Simulation summary

Formula	Space group	expt.	Functional	Remark	Energy of formation [eV/atom]
rhombohedral ordered Rb₀.₅Li₀.₅Br	R-3m	-	DFT (LDA)	-	-1.8
rhombohedral Sr₃CaN₂Br₂	R-3m	-	optB88-vdW	doubtful: it includes the strain energy of another functional's geometry	-1.5
monoclinic HfTeS₄	C2/m	-	RPA@r2SCAN	-	-0.9
tetragonal Rb₂ZrClI₅	I4mm	-	DFT (LDA)	-	-1.6
trigonal NbWSSe₃	P3m1	-	HSE06+D3(BJ)	-	-0.9
hexagonal Zr₂AlO	P6₃/mmc	-	WC	doubtful: it includes the strain energy of another functional's geometry	-1.5
Ba2ZrHfO6	P4/mmm	-	DFT-PBEsol	-	-3.4
cubic ordered CaTe₀.₂₅Se₀.₇₅	Pm-3m	-	PET-OMat-S (machine-learned potential)	-	-1.9
MoSbAs	Cmc21	-	DFT-r2SCAN	-	0.0
tetragonal B₂PN	P-4m2	-	MACE-MPA-0 (machine-learned potential)	doubtful: it relaxed to a cell whose proportions differ from the given one's by over 8%	-0.3
tetragonal Ca₂SnGeAs₄	I-4	-	DFT-HSE06	-	-0.6
monoclinic Sr₂TlGa₃P₄	Cm	-	PET-MAD-S 1.6 (machine-learned potential)	-	-0.7
monoclinic La₄CSeS₂	P2/m	-	LAK	doubtful: it includes the strain energy of another functional's geometry	-1.8
BaPbTe2	R3m	-	DFT-PBEsol	-	-1.0
Cs2MgGeCl6	Fm-3m	-	PET-MAD-S 1.6 (machine-learned potential)	-	-1.9
trigonal BGa₂As₂Sb	P3m1	-	DFT (LDA)	-	-0.1
trigonal TaTiSiC₃	P3m1	-	DFT-HSE06	-	-0.1
RbYIn2I6	R3	-	DFT (LDA)	doubtful: it includes the strain energy of another functional's geometry	-1.3
monoclinic K₂In₂As₂O	C2/m	-	MS2	doubtful: it includes the strain energy of another functional's geometry	-0.8
trigonal YScInN₃	P3m1	-	PET-MAD-S 1.6 (machine-learned potential)	-	-1.4
tetragonal SrMg₂PtGa	I4mm	-	SOGGA11	-	-0.6
tetragonal LiFeCl₄	I-4	-	PET-OMat-S (machine-learned potential)	doubtful: it relaxed to a cell whose proportions differ from the given one's by over 8%	-1.3
monoclinic CsRbH₄N₂	Pm	-	DFT-HSE06	doubtful: it includes the strain energy of another functional's geometry	-0.3
hexagonal Ni₆HfAl	P-6m2	-	DFT-PBEsol	-	-0.4
trigonal BaLa₂O₃	P-3m1	-	MACE-MPA-0 (machine-learned potential)	-	-2.8
LiCdP	R-3m	-	PET-OMAD-S+D3(BJ) (machine-learned potential)	-	-0.4
rhombohedral Sc₂CuAl₃	R-3m	-	MACE-MPA-0 (machine-learned potential)	-	-0.5
orthorhombic Hf₂Ti₃VIn₂C₂	Fmmm	-	DFT-HSE06	-	-0.5
tetragonal Tl₂AsBi	I-42d	-	DFT-PBEsol	-	0.2
rhombohedral CeCuSeTe	R-3m	-	DFT-PBEsol	-	-0.9
trigonal YAgTe₂	P-3m1	-	DFT-PBEsol	-	-0.9
chalcopyrite ZnSiP2	I-42d	formation enthalpy -123.9 kJ/mol	DFT-PBEsol	-	-0.3